Simulation summary

We ran r2SCAN+rVV10 on C20H30F6FeP in C2/m, monoclinic and found that its enthalpy of formation is -0.47 eV per atom.
When Nb1 Rh1 Ta2 in P4_2/mmc, tetragonal is calculated with DFT-r2SCAN, the enthalpy of formation is -0.35 eV per atom.
We ran DFT-r2SCAN on TiNb2Pt in P42/mmc and found that its enthalpy of formation is -0.57 eV per atom.
When Bi1 Li1 S1 Se1 in R3m, rhombohedral is calculated with DFT-r2SCAN, the enthalpy of formation is -0.83 eV per atom.